DFT results

- (010) TaV4B6 surface [Cmmm, No. 65], top layer V, then B and B: r2SCAN meta-GGA average surface formation energy 3.84 J m-2, mean direction-averaged surface stress (tensile positive) 1.7 N/m
- C5A3 (pentacalcium trialuminate), (100)-oriented surface, top layer 2 O, then CaAl and, on the other side, top layer CaAl2O4, then 2 O: r2SCAN meta-GGA average surface formation energy 1.64 J m-2, filled surface-state position with respect to the VB maximum 1.31 eV, unoccupied surface-state depth (Ec − Ess) 0.75 eV, mean direction-averaged surface stress (tensile positive) -1.0 N/m
- (010) Ag5BiO4 surface [P21/c, No. 14], top layer a half layer of Ag, then O: r2SCAN meta-GGA average surface formation energy 0.74 J m-2, unoccupied surface-state depth (Ec − Ess) 0.45 eV, mean direction-averaged surface stress (tensile positive) 0.2 N/m
- (100) Mn5GaSe8 surface [F-43m, No. 216], top layer a half layer of Ga, then Mn2Se2: r2SCAN meta-GGA average surface formation energy 0.47 J m-2, mean direction-averaged surface stress (tensile positive) 1.2 N/m